{"compound": "bare monoclinic HfO2(-111)", "system": "surface Hf atom (bonded to 6 O, and to O of the adsorbate; 0.8 Å below the adsorbate-free surface's top heavy atom) beside adsorbed atomic O, coverage 0.76 per nm²", "method": "HSE06 ΔSCF on r2SCAN+rVV10 geometries", "remark": "its lab check passed, but had no case like this; less sure for a transition metal in a compound", "EB(Hf 4f7/2) − EB(substrate Hf 4f7/2) [eV]": -0.07}